Calculated properties

- Ga5As4Sb(010) surface [Cm, No. 8], 6.2 Å film: DFT-r2SCAN IP 5.18 eV
- CoAlO3(11-20) surface [R-3, No. 148], 7.2 Å film: PBE+U IP 6.25 eV
- anatase TiO2(110) surface, 6.6 Å film: DFT (LDA) IP 6.79 eV; vs lab value: TiO2 (anatase, I41/amd): ionisation energy = 7.3 eV (valence band maximum relative to vacuum)
- LiH [Fm-3m], (110) surface, 18.3 Å film: PBE+D3 IP 4.31 eV
- In2AlN3 [Imm2], (010) surface, 20.3 Å film: DFT-PBEsol IP 5.18 eV
- GeSb2Se2Te2 [R3m, No. 160], 2D slab, 1 layer: r2SCAN+rVV10 (remark: doubtful) IP 6.09 eV
- Sn4Se5S3 [Cm], sheet, 1 layer: r2SCAN+D3(BJ) (remark: doubtful) IP 6.42 eV
- HfSnO4(010) surface [Cmmm, No. 65], 13.8 Å film: DFT-PBEsol IP 7.24 eV
- WMo2Se6 [Cm, No. 8], 2D slab, 1 layer: PBE+D3(BJ) IP 5.21 eV
- InGa2Al2Sb5(11-20) surface [R3m, No. 160], 8.9 Å film: PBE+D4 IP 4.69 eV
- InAl2P3(100) surface [Imm2, No. 44], 7.9 Å film: DFT-PBEsol IP 5.62 eV
- LaYSc2O6(010) surface [Cm, No. 8], 3.5 Å film: DFT (LDA) IP 5.55 eV
- rocksalt PbS(001) surface [Fm-3m, No. 225], 14.6 Å film: DFT-HSE06 IP 4.40 eV; vs lab value: PbS (Fm-3m): ionisation energy = 5 eV (photoemission threshold)
- WSeS [P-3m1, No. 164], 2D slab, 5 layers: LAK (remark: doubtful) IP 4.54 eV
- Li2SiO3(110) surface [Cmc21, No. 36], 13.7 Å film: PBE+D3(BJ) IP 6.77 eV
- ZnSnAsP [Cc], (010) surface, 8.1 Å film: DFT-PBEsol IP 5.02 eV